First-principles data

Y interstitial in a-Al₂O₃, charge state q = +3, arithmetic mean over cells; DFT-r2SCAN (remark: a learned potential made the glass); Bader charge of Y (at the transition state of migration): 2.22 e; net spin moment (at the transition state of migration): 0 μB; distance from Y to its nearest atom (at the transition state of migration): 2.14 Å; strain energy of the glass (at the transition state of migration): 8.22 eV
BN (No. 216), Y_B at the ISF on the (111) plane, in the q = 0 charge state; DFT-r2SCAN; Bader charge of Y (on the site nearest the fault plane): 1.92 e; distance from Y to its nearest atom (on the site nearest the fault plane): 1.992 Å; Bader charge of Y (far from the fault): 1.89 e; distance from Y to its nearest atom (far from the fault): 1.97 Å; relaxation volume (far from the fault): 18.3 Å³
an extra Y atom in amorphous Ru50Ta50, relaxed from the largest voids, mean over sites; DFT-r2SCAN (remark: a learned potential made the glass); Bader charge of Y (at rest): 1.47 e; Bader volume of Y (at rest): 13.5 Å³; magnetic moment of Y (at rest): 0.0 μB; distance from Y to its nearest atom (at rest): 2.68 Å
one excess Y atom in hydrogenated a-SiCN at 39 at.% H, charge state +3, averaged over the lowest-energy site in each cell; DFT-r2SCAN (remark: the glass is a bond-switching model); Bader charge of Y: 2.11 e; net spin moment: 0 μB